Simulation summary

the gas-phase reaction of IrH(PF3)3 with SiH2Cl2 giving the oxidative-addition product IrH(SiH2Cl)Cl(PF3)3 was studied in ωB97X-D3(BJ), where its Hirshfeld atomic charge on iridium in reactant 1 equals -0.23 e, its Si–Cl interatomic distance for the bond undergoing reaction in the second reactant equals 2.04 Å, its Mayer bond index for the Si-Cl bond that reacts in the second reactant equals 1.18 and its Hirshfeld (stockholder) charge of silicon in the second reactant equals 0.35 e.
the gas-phase oxidative addition Ir(hfac)(CO)2 + NH3 → IrH(hfac)(NH2)(CO)2 (hfac: hexafluoroacetylacetonate) was studied in ωB97X-D3(BJ), where its Hirshfeld atomic charge on iridium in reactant 1 equals 0.10 e, its N–H interatomic distance for the bond undergoing reaction in the second reactant equals 1.01 Å, its Mayer bond index for the N-H bond that reacts in the second reactant equals 1.00 and its Hirshfeld (stockholder) charge of nitrogen in the second reactant equals -0.33 e.